Computed values

Crystal  Symmetry  Case  Method  Result
Sr2La2O2Te3  C2/m  -  DFT (PBEsol)  lowest optical phonon frequency at Γ (imaginary shown as negative) 57.27 cm^-1
Be3ZnSeTe3  Pm  -  HISS+SOC  lowest optical phonon frequency at Γ (imaginary shown as negative) 60.86 cm^-1
AgCuHgSnS4  I-4  biaxial ε∥ = +0.5%, (100) plane  DFT (PBEsol)  lowest optical phonon frequency at Γ (imaginary shown as negative) 34.08 cm^-1
CaMnCr4Se8  F-43m  -  HSE06 hybrid DFT  lowest optical phonon frequency at Γ (imaginary shown as negative) 83.29 cm^-1
Mg2PbS3  P-3m1  -  PET-OMat-S (machine-learned potential)  lowest optical phonon frequency at Γ (imaginary shown as negative) 67.67 cm^-1
Si4C3Ge  Pmm2  (001) plane strained biaxially by +2%, remaining dimensions unchanged  DFT (PBEsol)  lowest optical phonon frequency at Γ (imaginary shown as negative) 138.5 cm^-1
Li3Tl  Fm-3m  -  PET-OMAD-S (machine-learned potential)  lowest optical phonon frequency at Γ (imaginary shown as negative) 184.3 cm^-1
LaAuO3  R-3c  -  DFT (PBEsol)  lowest optical phonon frequency at Γ (imaginary shown as negative) -155.9 cm^-1
ZnV2O6  Amm2  at 8 GPa  r2SCAN meta-GGA  lowest optical phonon frequency at Γ (imaginary shown as negative) -93.87 cm^-1; mean electronic dielectric constant ε∞ 4.023; long-wavelength refractive index n∞ averaged over polarisation directions 2.006
PtSeTe  P-3m1  -  r²SCAN+rVV10  lowest optical phonon frequency at Γ (imaginary shown as negative) 36.05 cm^-1
Ba2SrGa2AsP3  Cm  -  SevenNet-0 (machine-learned potential)  lowest optical phonon frequency at Γ (imaginary shown as negative) 48.27 cm^-1
Sr4GeSe5  I4  -  PET-OMAD-S (machine-learned potential)  lowest optical phonon frequency at Γ (imaginary shown as negative) 51.29 cm^-1